Compound	Space group	System	measured	Theory	Remark	Result
sodium aluminum double tungstate (NaAlW2O8)	P-3m1	-	NaAlW2O8 (orthorhombic): refractive index = 1.702 (at 589 nm, greatest principal value)	r²SCAN	-	lowest photon energy hν with α ≥ 10 μm⁻¹ 5.193 eV; reflectance R at λ = 589 nm 10.53 %; real refractive index (589 nm) 1.961; Im(ñ) at 589 nm 0.000; real refractive index (193 nm) 1.792; Im(ñ) at 193 nm 0.935
KCuC2	P4/mmm	-	-	r²SCAN+D3(BJ)	-	electron band mass 0.52 m₀
In4BAs4Sb	R3m	-	-	LDA	-	theoretical E_gap 0.00 eV
Ti4AlSn	P-6m2	-	-	GGA-PBEsol	-	reflectance R at λ = 589 nm 56.19 %; real refractive index (589 nm) 3.303; Im(ñ) at 589 nm 3.412; real refractive index (193 nm) 1.864; Im(ñ) at 193 nm 2.352
TiCoGe	P-62m	under uniaxial strain of +0.8% in the [0001] direction	-	OFR2	-	density of states within about 0.2 eV of the Fermi energy 0.698 states/eV per atom; spin polarization ratio near the Fermi energy 14.12 %; largest single-site spin moment (m_max) 0.233 Bohr magnetons
SrPdIn	Pnma	-	-	GGA-PBEsol	-	heat of formation -0.66 eV/atom
KRhSe2	R-3m	under uniaxial strain of +2% in the [0001] direction, other dimensions fixed	-	GGA-PBEsol	-	electron band mass 0.28 m₀
C6H4F8N2O6	P-1	at 1 GPa	-	rVV10	doubtful	electron band mass 6.27 m₀
ordered In0.125Al0.875P0.25As0.75	Pm	-	-	r²SCAN	-	direction-averaged hole mass mh (harmonic mean) 0.305 m₀
Pb3CdTe4	R-3m	(0001) in-plane biaxial strain of -2.4%	-	HSE	-	electron band mass 0.18 m₀
LaCoPtSi2	P4/nmm	at the lattice parameters of LaIrPtSi2	-	HSE03	-	theoretical E_gap 0.00 eV
antiperovskite Sr3GeO	Pnma	under uniaxial strain of -1.2% in the [010] direction	-	evGW0@r²SCAN	doubtful: the k-mesh, or the interpolation on it, may be too coarse	theoretical lowest direct bandgap 0.807 eV
K2Sb2SSe3	P1	-	-	r²SCAN	-	theoretical E_gap 1.50 eV
Nb3B2	P4/mbm	-	-	r²SCAN	-	volume per atom 12.7 Å3/atom
C2BrNO	P-1	at the lattice parameters of C2ClNO	-	r²SCAN+D3(BJ)	-	average nearest-neighbor distance ⟨dNN⟩ 1.323 Å; average distance from the Br site to its first coordination shell 1.898 Å
Pd2Bi	Cmc21	-	-	HSE	-	volume per atom 18.8 Å3/atom
AgAlS2	Amm2	on the lattice of AgAlSe2	unstrained AgAlS2 (chalcopyrite, I-42d): refractive index = 2.3	r²SCAN	doubtful: a control may not isolate what it is meant to, or may not be quite as described	reflectance R at λ = 589 nm 18.80 %; real refractive index (589 nm) 2.476; Im(ñ) at 589 nm 0.338; real refractive index (193 nm) 2.232; Im(ñ) at 193 nm 1.335
ordered Mg0.5Hg0.5S0.75Te0.25	R3m	-	-	GGA-PBEsol	-	G_Hill 14.13 GPa; Young's modulus (Voigt–Reuss–Hill average) 38.84 GPa; elastic modulus C11 76.64 GPa; elastic modulus C12 43.11 GPa; elastic modulus C13 35.28 GPa; elastic modulus C33 81.13 GPa
Fe6GaTl	P4/mmm	-0.75% biaxial strain in the (001) plane	-	r²SCAN	-	density of states within about 0.2 eV of the Fermi energy 0.534 states/eV per atom; spin polarization ratio near the Fermi energy -34.91 %; largest single-site spin moment (m_max) 2.711 Bohr magnetons; mL (most magnetic element) 0.060 Bohr magnetons; strain energy 0.626 meV/atom; mean in-plane stress σ∥ (positive = tensile) -1.102 GPa
Np2Rh2Al	P4/mbm	-	-	GGA-PBEsol	-	vt (polycrystal) 1.549 km/s; Debye temperature from elastic wave velocities 196.2 K
LiScRhPt	F-43m	-	-	r²SCAN	-	elastic modulus C44 57.47 GPa; isotropic Poisson ratio (VRH) 0.347; polycrystalline longitudinal sound velocity 4.432 km/s; vt (polycrystal) 2.143 km/s; Debye temperature from elastic wave velocities 291.4 K
Sc4ZrS	C2/c	at 0.5 GPa	-	r²SCAN	-	maximum first-shell bond length around sulfur 2.541 Å; volume change -0.717 %
CaMgZnSi2	I-4m2	-	-	MACE-MPA-0 (machine-learned potential)	-	lowest optical-branch frequency at the BZ center (negative for an imaginary mode) 99.09 cm-1
HgPbSe	P4/nmm	-	-	r²SCAN	doubtful	reflectance R at λ = 589 nm 47.08 %; real refractive index (589 nm) 4.786; Im(ñ) at 589 nm 1.642